Compound, Space group, Case, Method, Result
Rb2ZrI6, No. 225, -, PET-OMat-S (machine-learned potential), isotropic shear modulus μ (Hill approximation) 4.70 GPa; VRH-averaged elastic modulus E 12.04 GPa; C11 13.56 GPa; C12 6.90 GPa; C44 5.93 GPa; polycrystalline Poisson's ratio ν (Hill average) 0.280
Mo3WTe2S2Se4, No. 6, superlattice with a 2 + 2 repeat, HSE06+D3, V/N 20.8 Å3/atom
B2 VFe, -, -, PET-OMat-S (machine-learned potential), E_f -0.13 eV atom⁻¹
BeHgSiGeAs4, No. 82, superlattice with a 3 + 3 repeat, MACE-MPA-0 (machine-learned potential), V/N 22.7 Å3/atom